Calculated properties

Pb₂CsF₅ (I4/mmm, no. 139) by r2SCAN+rVV10 shifted to the HSE06 gap → ordinary refractive index at 589 nm 1.86, refractive index along the c axis at 589 nm 1.80
Mo₃Mg₂O₈ (P6₃mc, no. 186) by HSE06 → theoretical band gap 2.98 eV
Li3Pd3Zn2 (R3m) by r2SCAN → reflectance (λ = 450 nm) 57 %, reflectance (λ = 550 nm) 60 %, reflectance (λ = 633 nm) 65 %, reflectance (λ = 650 nm) 66 %
CuLa₆Se₅ (C2/m, no. 12) by r2SCAN+rVV10 → real part of the dielectric constant at a wavelength of 633 nm -2.1, Im(ε) at 633 nm 3.5